First-principles data

BCl₃ adsorbed on a bare Cu₂O(111) slab, adsorbed without dissociation, 0.81/nm²
functional: r²SCAN+rVV10
remark: not checked against measurements; the surface is metastable, as it has a lower form
adsorption energy, defined as E(adsorbate/surface) − E(surface) − E(free adsorbate): -2.62 eV

Pca2₁ Hf₀.₇₅Zr₀.₂₅O₂, stress-free, single Hf₂₄Zr₈O₆₄ special quasirandom structure, collective polarization reversal through the Pbcm intermediate with oxygen crossing the cation planes
functional: DFT (LDA)
remark: the same calculation in r2SCAN+rVV10 missed its lab check; real films switch at far lower fields
intrinsic coercive field for forward switching, from the steepest slope of the energy path: 17.2 MV/cm
intrinsic coercive field for backward switching, from the steepest slope of the energy path: 17.2 MV/cm

the gas-phase reaction IrI → Ir + I
functional: ωB97M-V//PBE0-D3(BJ)
remark: not checked against measurements; spin-orbit coupling is treated only roughly
bond dissociation enthalpy, ΔH_298: 243.0 kJ/mol
Gibbs free energy of reaction at 298 K and 1 bar: 213 kJ/mol
Gibbs free energy of reaction at 500 K and 1 bar: 193 kJ/mol
Gibbs free energy of reaction at 700 K and 1 bar: 172 kJ/mol

EtSH adsorbed on bare β-Si3N4(0001), adsorbed without dissociation, 0.67/nm²
functional: CCSD(T)-corrected RPA+rSE//r²SCAN+rVV10
remark: not checked against measurements; the surface is metastable, as it has a lower form; at best metastable, as a reacted form is lower in r2SCAN+rVV10
adsorption energy, defined as E(adsorbate/surface) − E(surface) − E(free adsorbate): -1.87 eV

alpha-quartz SiO2 in P3221, Ge on Si's site next to interstitial H, charge 0, spin 1/2, about C1 symmetry, nucleus: Si with 4 O at 1.60 to 1.61 Å, 3.21 Å from the atom with the most spin
functional: hybrid DFT (HSE06)
remark: this charge is never the stable one; the isotropic part lacks core polarization
smallest-magnitude principal value of the ²⁹Si hyperfine tensor: -12.8 MHz
²⁹Si A-tensor principal component of second-largest magnitude: -13.1 MHz
largest-magnitude principal component of A(²⁹Si): -17.9 MHz

bare Co(0001) surface, ordered monolayer of the phosphonic acid C2H7O3P (R-PO(OH)2 → RPO3H* + ½ H2, R = ethyl)
functional: r²SCAN+rVV10 on rev-vdW-DF2 geometries
remark: not checked against measurements; a small difference, which magnifies errors
energy change per molecule added on taking the packing density from 3.17 to 3.81 per nm² (negative if energy is released): -2.6 eV
energy change per molecule added on taking the packing density from 3.81 to 4.76 per nm² (negative if energy is released): -2.0 eV

Ir(111), with a quarter layer of O in fcc hollows (2×2), Ru atom (bonded to 4 O) of intact adsorbed RuO4, coverage 0.98 per nm²
functional: PBEsol ΔSCF on r²SCAN+rVV10 geometries
remark: its lab check passed, but had no case like this; its calibration, in a metal, may not carry over; a bond of the surface opens; less sure for a transition metal in a compound
binding energy E_b of the ruthenium 3d5/2 level with respect to the Fermi energy after calibration to one experimental line: 282.23 eV

amorphous InGaZnO_x (In/Ga/Zn molar ratio 4/2/3), Ga atom (bonded to 4 O; 3.33 Å from the defect) at interstitial H (charge +1; as a hydroxyl; nearest metals Zn at 2.5 Å, In at 2.6 Å, In at 2.9 Å, In at 3.1 Å and Ga at 3.2 Å)
functional: HSE06 on r²SCAN geometries
remark: such values missed their lab check; a learned potential made the glass
⁷¹Ga quadrupole coupling constant (C_Q): 17.5 MHz

dissociative electron attachment to gas-phase HfF(OH)₃ producing HfF(OH)₂⁻ and OH
functional: ωB97M-V//ωB97X-D3(BJ)
remark: not checked against measurements
thermochemical threshold at 0 K: 5.04 eV

SiHBr2 adsorbed on Si-terminated HfSi(210) (axes b < c < a)
functional: rev-vdW-DF2
remark: this method missed its lab check; some starts fell apart, so it may be short-lived
formation energy referenced to gas-phase HBr, SiH₄ and H₂: -3.48 eV

gas-phase dissociative electron attachment e⁻ + ZnMe2(thf) → ZnMe(thf)⁻ (as loosely held pieces) + CH3, thf: tetrahydrofuran
functional: ωB97M-V//ωB97X-D3(BJ)
remark: not checked against measurements
thermochemical threshold at 0 K: 2.40 eV

clean Cu(111) surface, O atom (in O3Ru; bonded to Ru, and to 3 Cu of the surface; one of 2 alike) of the adsorbed product of the step RuO4 → RuO3* + O*, 1.14 nm⁻² coverage
functional: r²SCAN ΔSCF on r²SCAN+rVV10 geometries
remark: not checked against measurements; the product may have lower forms
BE(O 1s) + Φ(adsorbate-free surface) − BE(O 1s, O bonded to Ru in RuO₄ gas): -4.80 eV
initial-state contribution to the oxygen 1s chemical shift from oxygen bonded to ruthenium in RuO₄ vapour, corrected by adding the adsorbate-free substrate's work function: -1.36 eV
final-state relaxation contribution to the O 1s chemical shift from oxygen bonded to ruthenium in the free RuO₄ molecule, vacuum-referenced by adding the adsorbate-free surface's work function: -3.44 eV

monoclinic ZrO2 in P21/c, interstitial H, charge -1, C1 symmetry, local vibrational mode: the 3rd highest of 3
functional: DFT (r2SCAN)
harmonic wavenumber: 970 cm-1

bare tetragonal W2N(001), of the β-Mo2N type, in the lower form that is left once adsorbed atomic F is removed
functional: r²SCAN+rVV10
remark: the clean slab may have lower forms; the surface is metastable, as it has a lower form
work function: 3.82 eV

diamond cubic silicon in Fd3̄m, zinc-fluorine pair (Zn_Si–Fᵢ), charge +1, spin 1, about Cs symmetry, nucleus: Si with 4 Si at 2.36 to 2.37 Å, 3.69 Å from the atom with the most spin, mean of 6 alike
functional: hybrid DFT (HSE06)
remark: the ground state is unsure; not fully relaxed; sensitive to the k-mesh; the isotropic part lacks core polarization
isotropic hyperfine constant a(²⁹Si): -4.18 MHz
b(²⁹Si) (A∥ = a + 2b): -2.00 MHz

dissociative electron attachment to gas-phase MoO₂Cl₂(py) yielding O⁻ and MoOCl₂(py), py: pyridine
functional: PBE0-D3(BJ)//ωB97X-D3(BJ)
remark: not checked against measurements; a ground state's spin is unsure
thermochemical threshold at 0 K: 3.94 eV

monoclinic hafnium dioxide, silicon-oxygen pair (Si_Hf–Oᵢ), charge -1, spin 1/2, about C1 symmetry, nucleus: Hf with 7 O at 2.06 to 2.20 Å, 2.14 Å from the atom with the most spin
functional: r²SCAN on HSE06 geometries
remark: this charge is never the stable one
net spin within the atom's Voronoi cell: 0.000 electrons

a free-standing (011) film of 10 cation layers cut from polar orthorhombic (Pca21) Hf0.5Zr0.5O2, polar axis c, Hf and Zr in alternate planes, bare
functional: r²SCAN+rVV10
remark: not checked against measurements; it may have no barrier to the lower form; only metastable
mean M–(μ_2-O) bond distance on the face with positive bound charge: 2.00 Å
mean Bader charge of 2-coordinate oxygen at the positively polarised face: -1.26 e
mean M–(μ_3-O) bond distance on the face with positive bound charge: 2.16 Å
mean Bader charge of 3-coordinate oxygen at the positively polarised face: -1.34 e

P21/c monoclinic phase of ZrO₂ with Ga dopants at 12.5% of cation sites and charge-neutralizing O vacancies at 3.12% of sites, coherent with the (001) plane of the polar phase at 0% biaxial strain, in its own most stable orientation, one SQS supercell (Zr₂₈Ga₄O₆₂)
functional: r²SCAN+rVV10
remark: not checked against measurements
calculated bandgap energy (counting any defect levels): 4.16 eV

LuB2C in Pbam, r2SCAN structure, axes c < a < b
functional: r²SCAN + Boltzmann transport with a constant mean free path
remark: this method missed its lab check; the bands' parts of the mean Hall coefficient nearly cancel, so unequal scattering could change even its sign; so anisotropic that a polycrystal's value can lie far from the mean
295 K ordinary Hall coeff. (low field, B along a, − for electrons, + for holes): -0.649 ×10⁻¹⁰ m³/C
weak-field ordinary Hall coefficient at 295 K with the magnetic field along the b axis: 0.024 ×10⁻¹⁰ m³/C
weak-field ordinary Hall constant at 295 K for a c-axis field (positive if hole-like): 0.966 ×10⁻¹⁰ m³/C
directionally averaged low-field Hall coefficient R_0 at T = 295 K: 0.114 ×10⁻¹⁰ m³/C

amorphous ternary oxide containing gallium and zinc in a mole ratio of 2 to 1, Ga atom (bonded to 4 O; 3.38 Å from the defect) at an O vacancy (charge +2; the missing O was bonded to 2 Ga and 2 Zn; nearest metals Ga at 1.8 Å, Zn at 2.3 Å, Zn at 2.6 Å, Ga at 2.6 Å and Zn at 3.0 Å)
functional: LAK on r²SCAN geometries
remark: such values missed their lab check; a learned potential made the glass; includes a lasting rearrangement of the glass
⁷¹Ga quadrupole coupling constant (C_Q): -7.3 MHz

amorphous Al2O3 with 7.2 OH per nm², trimethylaluminium adsorbed on a full inhibitor layer of bis(dimethylamino)dimethylsilane (bound by SiMe2(NMe2)2 + H* → SiC4H12N* + C2H7N; 1.8 per nm²), 1.11 nm² cell
functional: transition-state theory on rev-vdW-DF2//r²SCAN+rVV10
remark: not checked against measurements; one patch of a glass that a learned potential made; the slab has a lower form; with estimated vibrations
Arrhenius activation energy for molecular desorption (250 °C): 1.44 eV
150 °C rate constant for desorption as the intact molecule, as log10(k/s⁻¹): 2.6
250 °C rate constant for desorption as the intact molecule, as log10(k/s⁻¹): 5.9
350 °C rate constant for desorption as the intact molecule, as log10(k/s⁻¹): 8.2

InGaZnO₄ in the amorphous state, O atom (of a hydroxyl; neighbours Zn at 1.97 Å (which has 4 O), Zn at 2.05 Å (5 O); H at 0.965 Å; 0.96 Å from the defect) at interstitial H (charge -1; as a hydroxyl; nearest metals Zn at 2.3 Å, Zn at 2.5 Å, Ga at 2.6 Å, Zn at 2.6 Å and Ga at 2.7 Å)
functional: r²SCAN ΔSCF
remark: a learned potential made the glass; metals trap two of the electrons, and in HSE06 such forms are almost never as stable as charge +1; without the cell's charged background, about 0.2 eV higher per unit of positive charge
O 1s binding energy relative to the average for oxygen in the defect-free film: 0.36 eV

gas-phase reaction Ru(Me-amd)2 + H2O → Ru(OH)(Me-amd) + HMe-amd, Me-amd: N,N'-dimethylacetamidinato
functional: ωB97M-V//PBE0-D3(BJ)
remark: not checked against measurements
reaction enthalpy ΔH_r at T = 298 K: 124.6 kJ/mol
Gibbs free energy of reaction at 298 K and 1 bar: 111 kJ/mol
Gibbs free energy of reaction at 500 K and 1 bar: 100 kJ/mol
Gibbs free energy of reaction at 700 K and 1 bar: 87 kJ/mol